At the r2SCAN meta-GGA level, TiW7 (Im-3m) shows a dν/dP of the highest-wavenumber mode of 1.7 cm-1/GPa, a mode Grüneisen parameter of the highest-frequency phonon of 1.56, a minimum of −∂ln ωi/∂ln V over modes with ωi ≥ 50 cm-1 of 1.0 and a K of 289 GPa.

At the r2SCAN+U and HSE06 level, Ca3Fe2TiO8 (P21) shows a single-crystal elastic constant C11 of 254 GPa, a single-crystal elastic constant C12 of 104 GPa, a single-crystal elastic constant C13 of 120 GPa, a single-crystal elastic constant C22 of 247 GPa, a single-crystal elastic constant C23 of 98.7 GPa and a single-crystal elastic constant C33 of 226 GPa.

According to r2SCAN and r2SCAN+rVV10, Cu2MoSe4 (I-42m) has a highest LO frequency of the IR-active modes of 343 cm⁻¹.

According to r2SCAN meta-GGA, SrBiO2Br (Cmcm) has an rms vibrational amplitude of Sr in the a direction at 298 K of 0.097 angstrom, a root mean square displacement (RMSD) of Sr along the crystallographic b axis at 298 K of 0.108 angstrom, a r.m.s. amplitude of thermal vibration of Sr along the c-axis at T = 298 K of 0.096 angstrom, an rms vibrational amplitude of Bi in the a direction at 298 K of 0.093 angstrom, a root mean square displacement (RMSD) of Bi along the crystallographic b axis at 298 K of 0.097 angstrom and a r.m.s. amplitude of thermal vibration of Bi along the c-axis at T = 298 K of 0.079 angstrom.

According to r2SCAN meta-GGA, Sm2SiO4Se (Pbcm) (at 600 kelvin) has a phonon frequency below which 50% of the heat is carried for a grain size of 100 nm of 70 cm⁻¹ and a phonon frequency below which 90% of the heat is carried for a grain size of 100 nm of 370 cm⁻¹.

At the HSE06 + SOC level, electron carriers in Cu3AsS4 (I-42m) shows a S at carrier concentration 1e+18 cm⁻³ and T = 300 K of -450 uV/K, a S at carrier concentration 1e+19 cm⁻³ and T = 300 K of -257 uV/K, a S at carrier concentration 1e+20 cm⁻³ and T = 300 K of -100 uV/K and a S at carrier concentration 1e+21 cm⁻³ and T = 300 K of -30 uV/K.

At the r2SCAN + SOC level, ordered Cd0.8Zn0.2Te (R3m) (remark: The undoped crystal's own electrons and holes change the coefficient by 10 μV/K or more up to 10¹⁸ per cm³ at 900 K, and the second set's often at heavier doping and lower temperature too. Those values hang on the gap, and on giving electrons and holes the same relaxation time. r2SCAN usually makes a gap too narrow. HSE06 gives these bands a gap of 1.28 eV) shows a S_undoped(600 K) with DOS scattering of -779 uV/K and a S_undoped(900 K) with DOS scattering of -520 uV/K.

According to r2SCAN+rVV10 and r2SCAN, Ca2Bi10O17 (P1) (remark: signs depend on the cell's orientation) has a piezoelectric stress coefficient e31 of 0.43 C m⁻², a piezoelectric stress coefficient e32 of 0.53 C m⁻², a piezoelectric stress coefficient e33 of 0.21 C m⁻², a piezoelectric stress coefficient e34 of 0.01 C m⁻², a piezoelectric stress coefficient e35 of -0.09 C m⁻² and a piezoelectric stress coefficient e36 of 0.15 C m⁻².

According to r2SCAN meta-GGA, HfSnSi2O7 (C2) has a static k value of 31.2.

According to r2SCAN+rVV10, Cu2CdGeTe4 (I-42m) (remark: without LO-TO splitting) has a highest optical phonon frequency at Γ of 227 cm⁻¹.

At the DFT (PBEsol) level, Sc5Co4Si10 (P4/mbm) shows an electrical resistivity at 300 K of 71.0 uOhm cm.

At the r2SCAN meta-GGA level, Cu2TiAl (Fm-3m) shows a critical temperature for superconductivity with Coulomb parameter μ* = 0.10 of 0.00 K and a critical temperature for superconductivity with Coulomb parameter μ* = 0.16 of 0.00 K.

At the r2SCAN+rVV10 and r2SCAN level, MgHg2S3 (Cmc21) shows a largest longitudinal component of the piezoelectric stress tensor in any direction of 0.60 C m⁻², a maximum longitudinal piezoelectric coefficient d33* of 13.8 pC/N, a maximum shear piezoelectric response d_shear of 27.7 pC/N, an unsigned hydrostatic piezo coefficient dh of 1.8 pC/N, a highest longitudinal piezoelectric coefficient g of 98.3 mV m/N and a largest squared thickness coupling factor of 2.9 %.

At the r2SCAN meta-GGA level, Ca3V2O3S4 (P63) (at 600 kelvin) shows a κ_lat of 0.99 W m-1 K-1, a lattice thermal conductivity κl in the absence of isotopic disorder of 0.99 W m-1 K-1, a polycrystalline lattice thermal conductivity (100 nm grain size) of 0.94 W m-1 K-1, a lattice thermal diffusivity (D_lat) of 0.45 mm²/s, an isochoric heat capacity per unit volume of 2.21 MJ/(m³ K) and a heat-capacity-weighted anharmonic phonon linewidth as a percentage of frequency of 6.7.

At the r2SCAN meta-GGA level, Mg2ScTaO6 (R3) shows a largest longitudinal component of the piezoelectric stress tensor in any direction of 0.82 C m⁻², a maximum longitudinal piezoelectric coefficient d33* of 4.9 pC/N, a maximum shear piezoelectric response d_shear of 10.5 pC/N, an unsigned hydrostatic piezo coefficient dh of 0.3 pC/N, a highest longitudinal piezoelectric coefficient g of 29.8 mV m/N and a largest squared thickness coupling factor of 1.4 %.

According to r2SCAN meta-GGA, ZnPtTeO6 (P42nm) has a Zn-projected mean phonon frequency of 195 cm⁻¹, a Pt-projected mean phonon frequency of 203 cm⁻¹, a Te-projected mean phonon frequency of 249 cm⁻¹ and an O-projected mean phonon frequency of 477 cm⁻¹.